## Si<sub>0.5</sub>Ge<sub>0.5</sub>(100)-(2×1):H with one H per dimer atom, surface Ge atom (bonded to H and 2 Ge, and to Al of the adsorbate; 0.2 Å above the adsorbate-free surface's top heavy atom) beside reacted AlEt3 (split into C4H10Al (on Ge) and C2H5 (on Si)), coverage 0.82 per nm²
HSE06 ΔSCF on r²SCAN+rVV10 geometries results
remark: its lab check passed, but had no case like this; one random arrangement of the alloy; a 3p hole stands in for the 3d one; other products may be lower
Ge 3d5/2 XPS peak position on a binding-energy scale zeroed at the adsorbate-free surface's vacuum level and calibrated with one measured line: 33.57 eV
ΔBE(Ge 3d5/2) vs. the substrate peak: -0.12 eV

## bare (100)-oriented germanium surface with asymmetric dimers in a primitive (2×2) pattern, surface Ge atom (bonded to 3 Ge, and to Cl of the adsorbate; 0.5 Å below the adsorbate-free surface's top heavy atom) beside reacted HCl (split into Cl (on Ge) and H (on Ge)), coverage 0.78 per nm²
HSE06 ΔSCF on r²SCAN+rVV10 geometries results
remark: a 3p hole stands in for the 3d one; other products may be lower
Ge 3d5/2 XPS peak position on a binding-energy scale zeroed at the adsorbate-free surface's vacuum level and calibrated with one measured line: 34.28 eV
ΔBE(Ge 3d5/2) vs. the substrate peak: 0.46 eV